Calculated properties

A neutral vacant Co site (Va_Co) (site 1 of 3) in NbCoAl (Amm2, orthorhombic) (pure-element reservoirs, 36-atom supercell) was studied in DFT-PBEsol, where its E_form equals 2.43 eV.
Within AM05, a neutral C vacancy (site 2 of 3) in Zr4V2C3N3 (P3m1) (36-atom cell, from the pure elements) (remark: doubtful: it includes the strain energy of another functional's geometry) is found to have an E_form of 1.28 eV.